Calculated properties

Ag2K2GeBr6 (space group C2/m)
functional: r2SCAN+rVV10
electric field gradient Vzz at K: -0.66 ×10²¹ V/m²
quadrupole asymmetry parameter for potassium: 0.11
unsigned quadrupole coupling constant (QCC) of K: 0.967 MHz
position of the highest-frequency peak in the potassium NQR spectrum: 0.484 MHz
electric field gradient Vzz at Ag: 11.1 ×10²¹ V/m²
quadrupole asymmetry parameter for silver: 0.59

SnZn2Rh4Ge (space group P4/mmm)
functional: DFT (r2SCAN)
electric field gradient Vzz at Rh: 2.33 ×10²¹ V/m²
quadrupole asymmetry parameter for rhodium: 0.51
electric field gradient Vzz at Sn: -5.14 ×10²¹ V/m²
quadrupole asymmetry parameter for tin: 0.00
electric field gradient Vzz at Ge: -1.64 ×10²¹ V/m²
quadrupole asymmetry parameter for germanium: 0.00

Ti9ScN9 (space group P-1)
functional: DFT (r2SCAN)
electric field gradient Vzz at Sc: 0.19 ×10²¹ V/m²
quadrupole asymmetry parameter for scandium: 0.22
unsigned quadrupole coupling constant (QCC) of Sc: 1.02 MHz
position of the highest-frequency peak in the scandium NQR spectrum: 0.218 MHz

Al3BaGe2 (space group C2/m)
functional: DFT (r2SCAN)
electric field gradient Vzz at Ba: -3.11 ×10²¹ V/m²
quadrupole asymmetry parameter for barium: 0.42
unsigned quadrupole coupling constant (QCC) of Ba: 17.8 MHz
position of the highest-frequency peak in the barium NQR spectrum: 9.14 MHz

ZrTe3O8 (space group Ia-3)
functional: DFT (r2SCAN)
electric field gradient Vzz at Zr: -0.194 ×10²¹ V/m²
quadrupole asymmetry parameter for zirconium: 0.00
unsigned quadrupole coupling constant (QCC) of Zr: 0.825 MHz
position of the highest-frequency peak in the zirconium NQR spectrum: 0.248 MHz
electric field gradient Vzz at Te: -51.0 ×10²¹ V/m²
quadrupole asymmetry parameter for tellurium: 0.54

GaCoLa3S7 (space group P63)
functional: DFT (r2SCAN)
electric field gradient Vzz at La: -10.4 ×10²¹ V/m²
quadrupole asymmetry parameter for lanthanum: 0.87
unsigned quadrupole coupling constant (QCC) of La: 51.6 MHz
position of the highest-frequency peak in the lanthanum NQR spectrum: 10.2 MHz
electric field gradient Vzz at Co: -9.33 ×10²¹ V/m²
quadrupole asymmetry parameter for cobalt: 0.45

SnIr2Ca2 (space group Immm)
functional: DFT (r2SCAN)
electric field gradient Vzz at Ca: -3.45 ×10²¹ V/m²
quadrupole asymmetry parameter for calcium: 0.60
unsigned quadrupole coupling constant (QCC) of Ca: 3.40 MHz
position of the highest-frequency peak in the calcium NQR spectrum: 0.702 MHz
electric field gradient Vzz at Sn: 23.4 ×10²¹ V/m²
quadrupole asymmetry parameter for tin: 0.74

Th6CoCl15 (space group Im-3m)
functional: r2SCAN+rVV10
electric field gradient Vzz at Co: 0.00 ×10²¹ V/m²
electric field gradient Vzz at Th: -17.4 ×10²¹ V/m²
quadrupole asymmetry parameter for thorium: 0.00
unsigned quadrupole coupling constant (QCC) of Th: 1305 MHz
position of the highest-frequency peak in the thorium NQR spectrum: 392 MHz

TiZrPbRaO6 (space group P4mm)
functional: DFT (r2SCAN)
electric field gradient Vzz at Ra: 0.031 ×10²¹ V/m²
quadrupole asymmetry parameter for radium: 0.00
electric field gradient Vzz at Pb: -4.35 ×10²¹ V/m²
quadrupole asymmetry parameter for lead: 0.00
electric field gradient Vzz at Zr: 13.3 ×10²¹ V/m²
quadrupole asymmetry parameter for zirconium: 0.00

Zn15Rh (space group P-6m2)
functional: DFT (r2SCAN)
electric field gradient Vzz at Rh: -0.57 ×10²¹ V/m²
quadrupole asymmetry parameter for rhodium: 0.00

scheelite-type hafnium(IV) silicate
functional: DFT (r2SCAN)
electric field gradient Vzz at Hf: 2.60 ×10²¹ V/m²
quadrupole asymmetry parameter for hafnium: 0.00
unsigned quadrupole coupling constant (QCC) of Hf: 212 MHz
position of the highest-frequency peak in the hafnium NQR spectrum: 45.4 MHz
electric field gradient Vzz at Si: 3.34 ×10²¹ V/m²
quadrupole asymmetry parameter for silicon: 0.00

UK4O5 (space group P-1)
functional: DFT (r2SCAN)
electric field gradient Vzz at U: -18.0 ×10²¹ V/m²
quadrupole asymmetry parameter for uranium: 0.53